[HISS] baddeleyite-type HfO2, substitutional niobium on the hafnium site next to an oxygen-site vacancy (Nb_{Hf}–V_{O}), O site with 4 Hf ligands, mean bond length 2.20 Å, net spin moment 2 μB when the charge is -1 and 1 μB when it is -2 (remark: the host also self-traps holes; such values missed their lab check): vertical PL energy, valence band hole captured by the defect at q = -2 = 5.33 eV
[HSE] beta-Si3N4 [P63/m], vacancy of Si, net spin 2 μB at charge 0 and 1 μB at charge -1 (remark: such energies were too low in their lab check): E_em for electron capture at q = 0 (vertical, if radiative) = 3.73 eV, vertical optical ionization energy, electron to the conduction band, initial charge state -1 = 5.35 eV, vertical PL energy, valence band hole captured by the defect at q = -1 = 0.42 eV, vertical optical ionization energy, hole to the valence band, initial charge state 0 = 2.04 eV
[DD-r²SCAN] beta-Ga2O3 [No. 12], oxygen-site vacancy (V_{O}), O site surrounded by 3 Ga atoms averaging 1.87 Å away, m_tot(q = +1) = 1 μB, m_tot(q = 0) = 0 μB, q = +1 not in its ground-state configuration (remark: one charge is never the lowest (negative U); such values missed their lab check): E_em for electron capture at q = +1 (vertical, if radiative) = 1.24 eV, vertical optical ionization energy, electron to the conduction band, initial charge state 0 = 4.10 eV
[r²SCAN] 4H-SiC [No. 186], substitutional chlorine on the carbon site (Cl_{C}), hexagonal C site, spin moment 1 μB in charge state +2 and 0 μB in charge state +1 (remark: the spin is unsure; such energies were too low in their lab check): E_em for electron capture at q = +2 (vertical, if radiative) = 0.55 eV, vertical optical ionization energy, electron to the conduction band, initial charge state +1 = 1.22 eV, vertical PL energy, valence band hole captured by the defect at q = +1 = 1.39 eV, vertical optical ionization energy, hole to the valence band, initial charge state +2 = 2.05 eV
[DD-r²SCAN] diamond cubic Si [Fd-3m], Pt on Si's site next to Sn on Si's site, net spin 0 μB at charge 0 and 1 μB at charge -1 (remark: the spin is unsure; such values missed their lab check): E_em for electron capture at q = 0 (vertical, if radiative) = 0.09 eV, vertical optical ionization energy, electron to the conduction band, initial charge state -1 = 0.32 eV, vertical PL energy, valence band hole captured by the defect at q = -1 = 0.83 eV, vertical optical ionization energy, hole to the valence band, initial charge state 0 = 1.05 eV
[DD-r²SCAN] monoclinic ZrO2 [P21/c], Re on Zr's site, net spin 1 μB at charge +2 and 2 μB at charge +1 (remark: the host also self-traps holes; such values missed their lab check): vertical PL energy, valence band hole captured by the defect at q = +1 = 1.25 eV, vertical optical ionization energy, hole to the valence band, initial charge state +2 = 3.27 eV
[HSE] alpha-GaN, substitutional lithium on the gallium site (Li_{Ga}), spin magnetic moments of 3 and 2 μB in charge states +1 and 0, respectively (remark: the same atoms are lower as another defect; the spin is unsure; such energies were too low in their lab check): E_em for electron capture at q = +1 (vertical, if radiative) = 2.63 eV, vertical optical ionization energy, hole to the valence band, initial charge state +1 = 0.58 eV
[HSE] alpha-quartz SiO2, substitutional phosphorus on the oxygen site (P_{O}), spin magnetic moments of 0 and 1 μB in charge states +5 and +4, respectively (remark: it has rearranged away from the named sites; an unsure charge correction; such energies were too low in their lab check): E_em for electron capture at q = +5 (vertical, if radiative) = 3.55 eV, vertical optical ionization energy, hole to the valence band, initial charge state +5 = 4.27 eV